We ran transition-state theory on optB88-vdW//r2SCAN+rVV10 (no better than guessing on published processes) on the initial uptake of MoO2Br2 with no inhibitor on bare Ru(0001) surface relative to amorphous SiO₂ with 4.1 OH nm⁻² (precursor pressure of 10 Pa) (remark: r2SCAN+rVV10 missed its lab check on sticking probabilities; first steps on ideal surfaces, not a film's selectivity; one patch of a glass that a learned potential made; the limits are for a further step that takes 1 s or no time; the slab has a lower form; this approach missed its lab check on selectivity; uptake on Ru(0001) may be too high) and found that its lower limit of log10 of the uptake-rate ratio Ru(0001)/SiO₂ at 250 °C is 2.3, its lower limit of log10 of the uptake-rate ratio Ru(0001)/SiO₂ at 400 °C is 2.9, its lower limit of log10 of the uptake-rate ratio Ru(0001)/SiO₂ at 550 °C is 3.2, its upper bound of log_10(r_Ru(0001)/r_SiO₂), r = uptake rate, at 250 °C is 5.2, its upper bound of log_10(r_Ru(0001)/r_SiO₂), r = uptake rate, at 400 °C is 5.1 and its upper bound of log_10(r_Ru(0001)/r_SiO₂), r = uptake rate, at 550 °C is 5.1.